Calculated properties

| Formula | Case | Method | Remark | Isotropic ¹⁷O HFCC [MHz] | Anisotropic ¹⁷O hyperfine coupling constant b (A∥ = a + 2b) [MHz] |
|---|---|---|---|---|---|
| m-HfO2 | titanium–zirconium defect pair (Ti_Hf–Zr_Hf), charge -1, spin 1/2, about C1 symmetry, nucleus: O with 2 Hf at 2.00 to 2.09 Å and 1 Ti at 2.05 Å, 2.05 Å from the atom with the most spin | r2SCAN on HSE06 geometries | in a test radical the isotropic part was over 25% off the all-electron value | 2.25 | -1.90 |